Computed values

Within PET-MAD-S 1.6 (machine-learned potential), tetragonal SnCdSeTe [No. 123] is found to have a bulk modulus of 51 GPa.
tetragonal NiMn [No. 123] was studied in DFT (LDA) (remark: doubtful: the run may have ended in a false, metastable or unconverged electronic or spin state), where its density of states within about 0.4 eV of the Fermi level equals 1.181 states/eV per atom and its largest spin moment on one atom equals 2.154 μB.
AgCu5I6 [Pm] (-0.75% uniaxial strain along [010]) was studied in DFT-PBE, where its mean electron mass equals 0.15 electron masses.
Within DFT (LDA), trigonal ordered ZnS0.5Se0.5 [No. 156] ((0001) in-plane biaxial strain of +0.75%) is found to have a hole mass (harmonic mean over directions) of 0.314 m_e, an energy relative to the unstrained cell of 0.947 meV/atom and a mean in-plane stress, positive in tension of 1.145 GPa.